subsurface fluorine occupying an interstitial position in Si-terminated tetragonal WSi2(112), 8 F* per cell, areal density 9.7 nm⁻², weakest-binding one moved to its minimum-energy site in the first 2.15 Å under the surface, other F* staying adsorbed by rev-vdW-DF2 (remark: a host atom moved far off its site; metastable, as a structure with a displaced host atom lies lower) => vibrational frequency of F in the fixed host (lowest of three modes) 239 cm⁻¹, vibrational frequency of F in the fixed host (middle of three modes) 261 cm⁻¹, vibrational frequency of F in the fixed host (highest of three modes) 482 cm⁻¹
F in-diffusion saddle point for the Si termination of PtSi(011), axes b < a < c, 1.3 F atoms/nm², between its most stable site up to 2.37 Å deep and that 2.37 to 4.73 Å deep by rev-vdW-DF2 => vibrational frequency of F in the fixed host (lower of two modes across the path) 172 cm⁻¹, vibrational frequency of F in the fixed host (higher of two modes across the path) 575 cm⁻¹
subsurface F interstitial in Ru(10-10), fluorine overlayer of 10.1 atoms/nm² (7 per cell), most loosely bound atom at its most stable interstitial site 2.15–4.3 Å deep, others left adsorbed by rev-vdW-DF2 => vibrational frequency of F in the fixed host (lowest of three modes) 273 cm⁻¹, vibrational frequency of F in the fixed host (middle of three modes) 424 cm⁻¹, vibrational frequency of F in the fixed host (highest of three modes) 540 cm⁻¹
interstitial F in the subsurface of Al/Ir-terminated IrAl(110), fluorine overlayer of 5.9 atoms/nm² (3 per cell), most loosely bound atom at its most stable interstitial site 2.15–4.3 Å deep, others left adsorbed by rev-vdW-DF2 (remark: a whole plane shifted sideways, so it may depend on the slab's size; metastable, as a structure with a displaced host atom lies over 1 eV lower) => vibrational frequency of F in the fixed host (lowest of three modes) 266 cm⁻¹, vibrational frequency of F in the fixed host (middle of three modes) 341 cm⁻¹, vibrational frequency of F in the fixed host (highest of three modes) 494 cm⁻¹
the transition state for diffusion of F into the Nb(110) surface, 1.6 F atoms/nm², between its most stable site on the surface and that up to 2.15 Å deep by rev-vdW-DF2 => vibrational frequency of F in the fixed host (lower of two modes across the path) 383 cm⁻¹, vibrational frequency of F in the fixed host (higher of two modes across the path) 518 cm⁻¹
fluorine atom adsorbed on the (100) surface of tungsten, 1.2 F atoms per nm², energetically preferred site by rev-vdW-DF2 => vibrational frequency of F in the fixed host (lowest of three modes) 80 cm⁻¹, vibrational frequency of F in the fixed host (middle of three modes) 92 cm⁻¹, vibrational frequency of F in the fixed host (highest of three modes) 560 cm⁻¹
subsurface interstitial F under the Co/Si-terminated CoSi(100) surface, the most weakly bound atom of an adsorbed layer of 5.1 F atoms/nm² (4 per cell), with the others left on the surface, most stable site up to 2.15 Å deep by rev-vdW-DF2 => vibrational frequency of F in the fixed host (lowest of three modes) 235 cm⁻¹, vibrational frequency of F in the fixed host (middle of three modes) 364 cm⁻¹, vibrational frequency of F in the fixed host (highest of three modes) 395 cm⁻¹